## Ti₅Mn₄Co in P4/mmm, (110) face, slab thickness = 4.2 Å
r2SCAN results
remark: doubtful
net magnetic moment: 0.58 μB per atom

## MoO₂, (111)-oriented slab, approximately 8 Å thick, with S on the outermost O sites
WC results
net magnetic moment: 0.18 μB per atom

## MnNi3Ga2 in P-3m1, (11-20) surface, 8.1 Å film
HSE06 results
net magnetic moment: 0.97 μB per atom

## MnSn₄Te₅ in I4
r2SCAN results
net magnetic moment: 0.50 μB per atom